DFT results

With transition-state theory on HSE06-D3(BJ)//r2SCAN+rVV10, we obtain for the etch step (*Si)SiH(OH)2 + HCl(g) → *SiH + SiHCl(OH)2(g) (HCl breaking the last Si-Si back bond) on hydrogen-terminated silicon (111) with one Si-H bond per top-layer atom (1.15 nm² surface cell) (remark: r2SCAN+rVV10 missed its lab check on barriers) a decadic logarithm of the barrier-crossing frequency per vacant site in s⁻¹ from the gas at 1 Torr and 25 °C of -15.2, a decadic logarithm of the barrier-crossing frequency per vacant site in s⁻¹ from the gas at 1 Torr and 250 °C of -7.9, a decadic logarithm of the barrier-crossing frequency per vacant site in s⁻¹ from the gas at 1 Torr and 600 °C of -3.9, a log10 of the elementary-step rate constant in s⁻¹ from the adsorbed state at T = 25 °C of -10.6, a log10 of the elementary-step rate constant in s⁻¹ from the adsorbed state at T = 250 °C of -1.2 and a log10 of the elementary-step rate constant in s⁻¹ from the adsorbed state at T = 600 °C of 3.7. With transition-state theory on ωB97M-V//r2SCAN+rVV10 with a CCSD(T) cluster correction, we obtain for the etch step (*O)3Si(OH) + HCl(g) → (*O)2SiCl(OH) + *OH (HCl breaking the Si-O back bond) on SiO<sub>2</sub>(101) (α-cristobalite) with a surface hydroxyl density of 4.9 nm⁻² in the form of single silanols (1.63 nm² surface cell) (remark: r2SCAN+rVV10 missed its lab check on barriers) a common logarithm of the reaction frequency per free site in s⁻¹ at 25 °C, gas supplied at 1 Torr of -18.7, a common logarithm of the reaction frequency per free site in s⁻¹ at 250 °C, gas supplied at 1 Torr of -9.9, a common logarithm of the reaction frequency per free site in s⁻¹ at 600 °C, gas supplied at 1 Torr of -5.2, a log10 k<sub>ads</sub>→TS (s⁻¹) at 25 °C, adsorbed state as reactant of -13.1, a log10 k<sub>ads</sub>→TS (s⁻¹) at 250 °C, adsorbed state as reactant of -2.4 and a log10 k<sub>ads</sub>→TS (s⁻¹) at 600 °C, adsorbed state as reactant of 3.3. Calculations on the reaction H2(g) + Cl* → H* + HCl(g) (exchange with a surface group; the two bonds swap partners) at a surface Ge atom next to Si on Cl-covered Si(001)-2×1 (2.36 nm² cell) with transition-state theory on r2SCAN+rVV10 (remark: not checked against measurements; other bonds change too) yield a log10 of the number of barrier crossings per second per free site from the gas at 1 Torr, 400 °C of -9.1, a log10 of the number of barrier crossings per second per free site from the gas at 1 Torr, 600 °C of -6.1, a log10 of the number of barrier crossings per second per free site from the gas at 1 Torr, 800 °C of -4.2 and a log10 of the number of barrier crossings per second per free site from the gas at 1 Torr, 1000 °C of -2.9. Calculations on the reaction GeH4(g) + Cl* → H* + GeH3Cl(g) (exchange with a surface group; the two bonds swap partners) at a surface Ge atom on chlorine-terminated Ge(110) surface (1.36 nm² surface cell) with transition-state theory on ωB97M-V//r2SCAN+rVV10 with a CCSD(T) cluster correction (remark: not checked against measurements; includes the strain of a crowded layer) yield a log10 of the number of barrier crossings per second per free site from the gas at 1 Torr, 300 °C of -14.6, a log10 of the number of barrier crossings per second per free site from the gas at 1 Torr, 400 °C of -12.0, a log10 of the number of barrier crossings per second per free site from the gas at 1 Torr, 500 °C of -10.0, a log10 k<sub>ads</sub>→TS (k in s⁻¹) at 300 °C of -7.7 and a log10 k<sub>ads</sub>→TS (k in s⁻¹) at 400 °C of -5.0.